Calculated properties

Formula & Space group & Method & Remark & Exothermicity of the reaction with ice [eV per molecule] \\
\hline
CaY₂O₄ & Fd3̄m & HSE06 hybrid DFT & the crystal is unstable & 0.80 \\
Zr3SiO8 & I-42m & r2SCAN meta-GGA & the crystal is unstable & 0.41 \\